r2SCAN meta-GGA run on Si7Ge3Sn4 [P1] finished: a = 4.084 Å, length of lattice vector b = 5.743 Å, unit-cell edge length c = 14.94 Å
GFN1-xTB (tight binding) run on Ge5SiC [Imm2] finished: average DOS within approximately ±0.4 eV of the Fermi level = 0.110 states/eV per atom